Calculated properties

We ran r2SCAN ΔSCF on r2SCAN+rVV10 geometries on a surface Hf atom (bonded to 6 O and H; 3.0 Å below the adsorbate-free surface's top heavy atom) beside intact adsorbed SiH3Cl on amorphous HfO₂ with a surface OH density of 6.7 nm⁻² (coverage 0.84 per nm²) (remark: its lab check passed, but had no case like this; one small patch, and a learned potential made the glass; its calibration, in a metal, may not carry over; at best metastable, as a reacted form is lower; less sure for a transition metal in a compound) and found that its core-level Hf 4f7/2 binding energy (from the vacuum level of the adsorbate-free surface, calibrated to one measured line) is 20.79 eV.